First-principles data

## HfO2 [Pca21], Ti on Hf's site next to Zr on Hf's site, charge +1, spin 1/2, about C1 symmetry, nucleus: Zr with 7 O at 2.01 to 2.51 Å, part of the defect, 4.68 Å from the atom with the most spin
r2SCAN on HSE06 geometries results
remark: hardly checked against measurements for such a metal; a lower, rearranged state exists; the electron may be partly the host's own; the isotropic part lacks core polarization; in a test radical the isotropic part was over 25% off the all-electron value
Zr-91 spin-dipolar hyperfine constant A_dip (A∥ = A_iso + 2A_dip): -1.41 MHz